* bare Ru(0001) slab, reaction TiBr4 → TiBr4* (between the inhibitors) at a full inhibitor layer of (dimethylamino)trimethylsilane (bound by SiMe3(NMe2) → SiC5H14N* + ½ H2; 1.9 per nm²), in-plane cell area 1.57 nm²: r2SCAN+rVV10 (remark: not checked against measurements; the inhibitors move aside, over an unknown barrier; the top may be a constrained point on the way into the layer) transition-state energy (relative to the separated reactants) -0.87 eV
* Si0.5Ge0.5(100) whose mixed Si-Ge dimers bear OH on Si and H on Ge, on alternating sides of the row, reaction O-[C3H9Si]* + MoCl5 → O-MoCl4* + [C3H9Si]Cl at a full inhibitor layer of (dimethylamino)trimethylsilane (bound by SiMe3(NMe2) + H* → SiC3H9* + C2H7N; 3.3 per nm²), in-plane cell area 1.22 nm²: optB88-vdW//r2SCAN+rVV10 (remark: not checked against measurements; a higher saddle may lie on the way; an electron may have moved between the precursor and the surface; from a constrained structure, not a true saddle; one random arrangement of the alloy) transition-state energy (relative to the separated reactants) 2.96 eV, activation barrier (from the adsorbed state) 3.85 eV
* bare TiN(100), reaction [C4H9S]* + TiI4 → I* + [C4H9S]TiI3* at a full inhibitor layer of butanethiol (bound by BuSH → C4H9S* + ½ H2; 5.6 per nm²), less one molecule per cell,, 1.78 nm² cell: rev-vdW-DF2//r2SCAN+rVV10 (remark: not checked against measurements; the reference layer relaxed to a lower form; the top is only an upper limit; the top may be a constrained point on the way into the layer; the top of the way in, as none of the reaction's own was located) transition-state energy (relative to the separated reactants) 2.14 eV
* bare Co(0001) slab, reaction C4H7O* + H2 → butanal + H* at a full inhibitor layer of butanal (bound by butanal → C4H7O* + ½ H2; 6.1 per nm²), in-plane cell area 1.47 nm²: optB88-vdW//r2SCAN+rVV10 (remark: r2SCAN+rVV10 missed its lab check on layers' densities and losses; a higher saddle may lie on the way; the reference surface relaxed to a lower form; the surface rearranged as it relaxed) transition-state energy (relative to the separated reactants) 0.19 eV
* amorphous SiO2 with 4.1×10¹⁴ OH/cm², reaction O-H* + Ru(tmm)(CO)3 → O-Ru(CO)3(tmm·H)* (Ru(tmm)(CO)3 = tricarbonyl(trimethylenemethane)ruthenium) at a full inhibitor layer of phenylphosphonic acid (bound by PhPO3H2 + OH* → PC6H6O3* + H2O; 3.4 per nm²), less one molecule per cell,, in-plane cell area 1.45 nm²: HSE06-D3(BJ)//r2SCAN+rVV10 (remark: not checked against measurements; one patch of a glass that a learned potential made; the slab has a lower form) transition-state energy (relative to the separated reactants) 0.83 eV, activation barrier (from the adsorbed state) 1.70 eV, shift of the transition-state energy by the inhibitor (inhibited less uninhibited surface, each at its best site) 0.71 eV, reaction energy (from the separated reactants to the adsorbed products) 0.04 eV
* bare Cu(111) slab, reaction [C8H18O3P]* + Ru(tmm)(CO)3 → [C8H18O3P]Ru(tmm)(CO)2* + CO (Ru(tmm)(CO)3 = tricarbonyl(trimethylenemethane)ruthenium) at a full inhibitor layer of octylphosphonic acid (bound by OctPO3H2 → PC8H18O3* + ½ H2; 5.4 per nm²), in-plane cell area 1.48 nm²: r2SCAN+rVV10 (remark: not checked against measurements; an inhibitor lifts off the surface, over an unknown barrier; from a constrained structure, not a true saddle) transition-state energy (relative to the separated reactants) 6.20 eV, activation barrier (from the adsorbed state) 6.53 eV
* amorphous HfO2 with 6.7×10¹⁴ OH/cm², reaction O-[C6H15Si]* + HfCl4 → O-HfCl3* + [C6H15Si]Cl at a full inhibitor layer of butyl(dimethylamino)dimethylsilane (bound by SiMe2(nBu)(NMe2) + H* → SiC6H15* + C2H7N; 2.5 per nm²), in-plane cell area 1.19 nm²: r2SCAN+rVV10 (remark: not checked against measurements; one patch of a glass that a learned potential made) transition-state energy (relative to the separated reactants) 1.49 eV, activation barrier (from the adsorbed state) 1.97 eV, reaction energy (from the separated reactants to the adsorbed products) -0.45 eV, reaction energy (from the separated reactants to the separated products) -0.19 eV
* model of the native oxide film on cobalt, wurtzite CoO(0001) with bridging OH at a surface density of 5.7 nm⁻², reaction O-H* + MoO2Cl2 → O-MoO2Cl* + HCl at a full inhibitor layer of butylphosphonic acid (bound by BuPO3H2 → PC4H10O3* + H*; 2.8 per nm²), less one molecule per cell,, in-plane cell area 1.40 nm²: HSE06-D3(BJ)//r2SCAN+rVV10 (remark: not checked against measurements) transition-state energy (relative to the separated reactants) -1.45 eV, activation barrier (from the adsorbed state) 0.69 eV, shift of the transition-state energy by the inhibitor (inhibited less uninhibited surface, each at its best site) 0.08 eV, reaction energy (from the separated reactants to the adsorbed products) -1.62 eV, reaction energy (from the separated reactants to the separated products) -1.23 eV